DFT results

compound; space group; system; experiment; method; remark; result
D019 Fe₃Sn; #194; -; -; r²SCAN; -; formation energy per atom 0.06 eV/atom
Mg₂RuY₃; #123; -; -; GGA-PBEsol; -; bulk resistivity at room temperature 43.4 uOhm cm
La₄NaS₅; #87; -; -; r2SCAN+U; "without scattering by electrons; metallic, and in good metals electrons carry most of the heat; the lattice part leaves out scattering by electrons, so may be too high"; "lattice thermal conductivity along the a axis at room temperature from the Boltzmann transport equation with r2SCAN+U 12.14 W/mK; κ_lat,b (300 K, BTE, r²SCAN+U) 12.14 W/mK; c-axis lattice thermal conductivity at room temperature from the Boltzmann transport equation with r2SCAN+U 18.87 W/mK; largest principal value of the r2SCAN+U BTE lattice thermal conductivity tensor at room temperature 18.87 W/mK; orientation-averaged κph at room temperature with all elements monoisotopic (Boltzmann transport, r2SCAN with a Hubbard U correction) 14.42 W/mK"
Sr3MoN4; C2/c; -; -; r²SCAN; -; "shear modulus 30 GPa; E 79 GPa"
InSiTe; #166; -; -; r2SCAN+rVV10; -; formation energy per atom -0.19 eV/atom
MgGeP2; I-42d; -; -; AMSET without the carriers' screening of phonons (r2SCAN's bands fitted to HSE06's, with spin-orbit coupling); -; "AMSET-calculated electron mobility μe at 600 K 94 cm² V⁻¹ s⁻¹; maximum n-type power factor at 600 K (AMSET) 29.5 μW/(cm K²); n-type Seebeck coefficient S (10¹⁹ cm⁻³, 600 K, AMSET) -357 uV/K; ZT at optimal n-type doping (T = 600 K, assumed κL) 0.93; AMSET electron mobility along the second-best axis at 600 K 89 cm² V⁻¹ s⁻¹; inverse electron lifetime due to polar phonons in the impurity-free crystal at 600 K 42.0 per ps"
InPt₂Te₃; #164; -; -; r²SCAN; -; bulk modulus 43 GPa
Ho₆O₁₂Ta; #148; -; -; r²SCAN; -; average volume per atom 13.3 Å^3/atom
Sn₂Te₃; #148; -; -; rev-vdW-DF2; -; magnetic moment 0.00 Bohr magnetons per atom
orthorhombic BiMnO₃; -; double counting: following, kelvin: 600; -; PBEsol+DMFT at 600 K; -; magnetic-ion PDOS normalized to the total DOS at the poorer DMFT gap edge (0 when the gap is absent or determined by a wide band) 0.00 %
β-NaFeO2-type MgN₂Si; -; -; density 3.12 g/cm³ (X-ray density, X-ray powder diffraction); r²SCAN; -; "theoretical density 3.15 g cm⁻³; formation energy with respect to competing phases -215 meV/atom; cohesive energy per atom 5.36 eV/atom"
CCaCo; #14; -; -; r²SCAN; -; bulk modulus 109 GPa
Mg₆SSe₅; #12; -; -; r²SCAN; -; "shear modulus 48 GPa; E 116 GPa"
AlSiZr₂; #38; -; -; anisotropic Eliashberg theory in r2SCAN; -; r2SCAN superconducting critical temperature from the anisotropic Eliashberg equations 0.0 K
Ag₂CaGeSe₄; #23; -; -; HSE; -; calculated Eg^dir 0.72 eV
Bi24B2O39; P1; -; -; r2SCANh; without LO-TO splitting; top zone-centre optical mode 915 cm^-1